With r2SCAN+rVV10, we obtain for Fm-3m ThSe(100) on P4/nmm BaZrN2(001) (remark: this method failed a lab check: work of separation) an ideal work of separation of 1.40 J m-2.

Calculations on the C49-type TiSi2(010)–Co(0001) interface with r2SCAN+rVV10 yield an interfacial spacing d of 1.80 Å.

Calculations on the rhombohedral MoS2(0001)/CdTe(111)B heterointerface with r2SCAN+rVV10 with HSE06 band edges yield a valence band lineup (MoS2 measured from CdTe) of 0.51 eV and a conduction band lineup (MoS2 measured from CdTe) of 0.63 eV.

Calculations on monolayer PdS2 on NbSe2 with r2SCAN+rVV10 with HSE06 band edges (remark: this method failed a lab check: a barrier's change between two contacts, against spectra) yield an Ec − EF at the interface of 1.49 eV and an EF − Ev at the interface of 0.747 eV.

With r2SCAN+rVV10, we obtain for a Nb5Te4(100)/Au2O3(010) stack (remark: this method failed a lab check: work of separation) an ideal work of separation of 2.29 J m-2.

Calculations on the a-Ga2O3/1L-WSe2 interface with dielectric-dependent PBE0 (remark: a learned potential made the glass; this method failed its lab check) yield a calculated energy gap of the insulator of 4.686 eV.

Calculations on a ScSi(010)/BeTe(110) stack with r2SCAN+rVV10 (remark: this method failed a lab check: work of separation) yield an ideal work of separation of 0.92 J m-2.

Calculations on ZnO(000-1) contacted by AuCu with DFT-r2SCAN yield an interfacial energy γ of 0.90 J m-2.

With r2SCAN+rVV10, we obtain for Fm-3m Pt(100) on P4/n SrBr2(001) a minimum distance across the interface d_min of 2.44 Å and an interface dipole potential of 0.98 eV.

Calculations on a PtSe2(0001)/SrIn2O4(100) stack with r2SCAN+rVV10 yield a minimum distance across the interface d_min of 2.61 Å and an interface dipole potential of -0.56 eV.

With r2SCAN+rVV10, we obtain for a SnO(001)/YOF(0001) stack an ideal work of separation of 0.23 J m-2, a minimum distance across the interface d_min of 3.17 Å and an interface dipole potential of 0.11 eV.

Calculations on 1L-HfSSe/1L-InSe with r2SCAN+rVV10 yield an interlayer binding energy per unit area of 12.84 meV Å⁻², a vdW gap width of 3.476 Å and an interface dipole energy of 0.044 eV.

Calculations on NiSi2(001) contact to Si(001) with gallium substituted for silicon at the interface (1.69×10¹⁴ per cm²) with DFT-r2SCAN (remark: the reference site may not be converged; an idealized interface; this method failed its lab check) yield a segregation energy from bulk Si of -0.80 eV, an energy of segregation to the interface from within NiSi2 of 0.22 eV and a partition energy in NiSi2 relative to Si of -1.02 eV.

Calculations on IrSi on 3C-SiC(001) with DFT-r2SCAN yield an interfacial energy γ of 1.38 J m-2.

With r2SCAN+rVV10, we obtain for P63/mmc Nb4AlC3(0001) on P63/mmc WS2(0001) a minimum distance across the interface d_min of 2.54 Å and an interface dipole potential of 0.04 eV.

Calculations on the C49-type TiSi2(010)–Pd(001) interface with r2SCAN+rVV10 (remark: this method failed its lab check) yield an ideal work of separation of 4.50 J m-2, a W_adh (upper limit 2 × metal surface energy) of 4.20 J m-2 and a contact angle θ of 0 degrees.

Calculations on a Sb2Se3(100)/Rb2PtCl6(110) stack with r2SCAN+rVV10 yield an ideal work of separation of 0.14 J m-2, a minimum distance across the interface d_min of 3.10 Å and an interface dipole potential of -0.20 eV.

Calculations on a-HfSiO4 with a crystalline Ru metal gate, with 2 O/nm² at the interface with r2SCAN with HSE06 band edges (remark: a learned potential made the glass; doubtful) yield an EF − Ev at the interface of 3.523 eV.

With r2SCAN+rVV10 with HSE06 band edges, we obtain for a Zr(0001) contact to tetragonal GeO2(110) (remark: this method failed a lab check: a barrier's change between two metals on one substrate) an Ec − EF at the interface of -0.06 eV and an EF − Ev at the interface of 3.81 eV.

With r2SCAN+rVV10 with HSE06 band edges, we obtain for a Nb5Se4(110) contact to In2O3(110) (remark: this method failed a lab check: a barrier's change between two metals on one substrate) an Ec − EF at the interface of -0.25 eV and an EF − Ev at the interface of 2.85 eV.

With r2SCAN with HSE06 band edges, we obtain for a-HfO2 with a crystalline TaVN2 metal gate, with 2 O/nm² at the interface (remark: a learned potential made the glass; doubtful) an EF − Ev at the interface of 3.811 eV.

With r2SCAN+rVV10 with HSE06 band edges, we obtain for the tetragonal zirconia-type ZrO2(001)–La(001) interface an Ec − EF at the interface of 0.72 eV.

Calculations on Cmc21 K2Se3(110) on R-3m RbDyS2(10-14) with r2SCAN+rVV10 with HSE06 band edges (remark: 4f levels left out) yield a valence band lineup (K2Se3 measured from RbDyS2) of 0.44 eV and a conduction band lineup (K2Se3 measured from RbDyS2) of -1.22 eV.

Calculations on TiB2 on O-terminated diamond(001) with r2SCAN with HSE06 band edges (remark: this method failed its lab check) yield an Ec − EF at the interface of 3.47 eV and an EF − Ev at the interface of 1.83 eV.

Calculations on the cubic ZnS(100)/ZnGeP2(100) heterointerface, fit 2 with r2SCAN+rVV10 with HSE06 band edges (remark: not checked against measurements) yield a valence band lineup (ZnS measured from ZnGeP2) of -0.80 eV and a conduction band lineup (ZnS measured from ZnGeP2) of 0.74 eV.

Calculations on a TiSi(001)/ZrSe2(0001) stack with r2SCAN+rVV10 (remark: this method failed a lab check: work of separation) yield an ideal work of separation of 0.92 J m-2.

Calculations on a Cd(0001) contact to 1L-MoSe2 with r2SCAN+rVV10 yield an unrelaxed work of separation W_sep of 0.458 J m-2, a height of the monolayer above the substrate surface of 3.242 Å, a contact work function of 3.849 eV and an E_vac(with sheet) − E_vac(without sheet) of 0.348 eV.

Calculations on a Cu3Au(111) contact to MnPS3(001) with r2SCAN+rVV10 with HSE06 band edges (remark: this method failed a lab check: a barrier's change between two metals on one substrate) yield an Ec − EF at the interface of 1.02 eV and an EF − Ev at the interface of 1.97 eV.

With DFT-HSE06, we obtain for substitutional Pt on the Pd site at the Pd(001)/GaAs(001) interface (1.56×10¹⁴ per cm²) (remark: this method puts another site lower; an idealized interface; the same calculation in r2SCAN failed its lab check on Si and Ge) a relative energy E_rel on a lattice site in the 1st atomic plane of Pd (main interface site taken as zero) of 0.00 eV, a solute energy relative to the main interface site (Pd site, second atomic layer on the Pd side) of -0.06 eV and an energy change on moving the impurity from the main interface site to a substitutional site in the palladium interior of -0.13 eV.

With DFT-r2SCAN, we obtain for Se_P at the Au(001)/InP(001) interface (1.43×10¹⁴ per cm²) (remark: the Fermi level reaches a band edge; a lone dopant may differ; an idealized interface; this method failed its lab check on Si and Ge) an electron injection barrier at the contact of 0.04 eV and a φB,p of 0.99 eV.

Calculations on HgxMg1−xTe (x = 0.4375)/InSb, coherently strained to (110)-oriented InSb with HSE06+SOC (remark: this method failed a lab check: barrier for electrons) yield a conduction band lineup (InSb measured from Hg0.4375Mg0.5625Te) of -0.423 eV.

Calculations on Sb substituting for Si at the C54-TiSi2(111)/Si(001) interface (1.12×10¹⁴ per cm²) with DFT-HSE06 (remark: an idealized interface; the same calculation in r2SCAN failed its lab check) yield an n-type SBH modulation by the interfacial dopant, relative to the undoped contact of -0.01 eV.